DFT results

Compound  Space group  Method  Result
LiRb2AsO4  Cmc21, No. 36  r2SCAN + spin-orbit coupling  spin-splitting energy ΔE (VB) 0.00 meV; spin splitting of the conduction band 0.00 meV
Cs3La2AcS6  C2/m  r2SCAN + spin-orbit coupling  spin-splitting energy ΔE (VB) 0.00 meV; k-linear spin-splitting coefficient of the valence band 0.00 eV Å; spin splitting of the conduction band 0.00 meV; linear spin-splitting coefficient of the conduction band 0.00 eV Å
ordered NaMg0.5Zn0.5Sb  Ibam, No. 72  r2SCAN + spin-orbit coupling  spin-splitting energy ΔE (VB) 0.00 meV; k-linear spin-splitting coefficient of the valence band 0.00 eV Å; spin splitting of the conduction band 0.00 meV; linear spin-splitting coefficient of the conduction band 0.00 eV Å
C13H15NO2  P-1, No. 2  r2SCAN + spin-orbit coupling  spin-splitting energy ΔE (VB) 0.00 meV; k-linear spin-splitting coefficient of the valence band 0.00 eV Å; spin splitting of the conduction band 0.00 meV; linear spin-splitting coefficient of the conduction band 0.00 eV Å
CuCs2Sb  Cmcm, No. 63  r2SCAN + spin-orbit coupling  spin-splitting energy ΔE (VB) 0.00 meV; k-linear spin-splitting coefficient of the valence band 0.00 eV Å; spin splitting of the conduction band 0.00 meV; linear spin-splitting coefficient of the conduction band 0.00 eV Å
Bi4SeS5  C2/m  r2SCAN + spin-orbit coupling  spin-splitting energy ΔE (VB) 0.00 meV; k-linear spin-splitting coefficient of the valence band 0.00 eV Å; spin splitting of the conduction band 0.00 meV; linear spin-splitting coefficient of the conduction band 0.00 eV Å
NbSeBr3  P2/c, No. 13  r2SCAN + spin-orbit coupling  spin-splitting energy ΔE (VB) 0.00 meV; k-linear spin-splitting coefficient of the valence band 0.00 eV Å; spin splitting of the conduction band 0.00 meV; linear spin-splitting coefficient of the conduction band 0.00 eV Å
Cu3BiSe3  R-3, No. 148  r2SCAN + spin-orbit coupling  spin-splitting energy ΔE (VB) 0.00 meV; k-linear spin-splitting coefficient of the valence band 0.00 eV Å; spin splitting of the conduction band 0.00 meV; linear spin-splitting coefficient of the conduction band 0.00 eV Å